- orthorhombic HfSe4Sr2 (space group #55), temperature: 300: derived from AMSET without the carriers' screening of phonons (r2SCAN's bands fitted to HSE06's, with spin-orbit coupling), and from the phonons' Boltzmann equation (r2SCAN+rVV10) peak figure of merit with electrons at 900 K for the lattice scaled from 300 K 0.57
- Mn2NTe (space group Cmcm): r2SCAN bulk modulus 31 GPa
- Mn7IrO16 (space group Cmmm): r2SCAN+U density 6.05 g/cm³, energy above competing phases 14 meV/atom, states at Fermi level 0.10 per eV per atom
- tetragonal AlAs4GaGeHg (space group #82): HSE06 calculated band gap 0.89 eV